Computed values

We ran PBEsol+DMFT on a two-dimensional crystal of cobalt(II) selenide (bilayer, one layer rotated by 180°, Se directly above Se) and found that its theoretical electronic band gap is 0.00 eV. We ran evGW0@r2SCAN on MgCd₃S₄ in R3m, #160 and found that its theoretical electronic band gap is 2.74 eV. When Nb₂NaLiSe₆ in Amm2, #38 is calculated with HSE06@PBE, the theoretical electronic band gap is 1.71 eV. When AuCuBa₄As₂ in P4/nmm, #129 (superlattice period 2 + 2) is calculated with PBE0, the theoretical electronic band gap is 1.37 eV. We ran PBE0 on 2H delafossite copper gallium oxide and found that its theoretical electronic band gap is 3.17 eV. Experiment gives CuGaO2 (phase not stated) an optical gap of 3.6 eV (direct absorption edge, at F and L points). When Al₄N₂PAs in Amm2, #38 is calculated with DFT-HSE06, the theoretical electronic band gap is 0.00 eV. When CoCr₃Nb₂ in R-3m, #166 is calculated with AM05, the theoretical electronic band gap is 0.00 eV. We ran DFT-PBEsol on Au₂SrBaAs₂ in P-6m2, #187 (superlattice period 2 + 2) and found that its theoretical electronic band gap is 0.00 eV. When TaCdZnN₃ in Cm, #8 (superlattice period 1 + 1) is calculated with DFT-PBEsol, the theoretical electronic band gap is 1.57 eV. When TiZrSe₂H₂Br₂ in R3m, #160 (superlattice period 1 + 1) is calculated with DD-r2SCANH, the theoretical electronic band gap is 2.08 eV. When LiSrSbTe₃ in P2₁/m, #11 is calculated with TASK, the theoretical electronic band gap is 1.46 eV. We ran SCAN on W3Au in Pm-3n and found that its theoretical electronic band gap is 0.00 eV. When RhCuCo₄Ti₂ in P4/mmm, #123 (superlattice period 1 + 1) is calculated with DFT-r2SCAN (remark: doubtful), the theoretical electronic band gap is 0.00 eV. When Fe3Pt4Ni in I4/mmm is calculated with PBEsol+DMFT, the theoretical electronic band gap is 0.00 eV. When Al₂InNAsP in Pc, #7 (superlattice period 2 + 2) is calculated with optB88-vdW, the theoretical electronic band gap is 0.00 eV. When FeMn₃Nb₄ in Pmmm, #47 is calculated with DFT-PBEsol, the theoretical electronic band gap is 0.00 eV.